PBEsol on HSE06 geometries run on hafnon (HfSiO4), silicon-site vacancy, charge +2, spin 2, about Cs symmetry, nucleus: O with 1 Si at 1.86 Å and 2 Hf at 2.28 to 2.30 Å, 4.56 Å from the atom with the most spin, mean of 2 alike (remark: a lower, rearranged state exists; the state is in doubt) finished: ¹⁷O hyperfine coupling (Axx + Ayy + Azz)/3 = -5.82 MHz, ¹⁷O anisotropic hfi parameter (A∥ − a)/2 = -22.1 MHz, quadrupolar coupling constant χ of oxygen-17 = -7.51 MHz, Voronoi atomic spin population ρ = 0.633 electrons